{"compound": "zinc-blende carborundum", "system": "diffusion of silicon-site aluminum via silicon vacancies, path: the lowest for long-range travel, charge -1", "method": "GGA-PBEsol", "remark": "a change of spin could lower the barrier; the pair may not be bound; not checked against measurements", "lowest principal value of the saddle's elastic dipole less the ground state's orientation average (positive if it expands the crystal) [eV]": 2.3, "middle principal value of the saddle's elastic dipole less the ground state's orientation average (positive if it expands the crystal) [eV]": 12.0, "highest principal value of the saddle's elastic dipole less the ground state's orientation average (positive if it expands the crystal) [eV]": 30.2}
{"compound": "cubic boron monoarsenide", "space_group": "F-43m", "system": "phosphorus hopping between interstitial positions, path: the lowest for long-range travel, charge +1", "method": "HSE", "remark": "a rival form or path lies close; not checked against measurements", "lowest principal value of the saddle's elastic dipole less the ground state's orientation average (positive if it expands the crystal) [eV]": -14.9, "middle principal value of the saddle's elastic dipole less the ground state's orientation average (positive if it expands the crystal) [eV]": -8.1, "highest principal value of the saddle's elastic dipole less the ground state's orientation average (positive if it expands the crystal) [eV]": 9.2}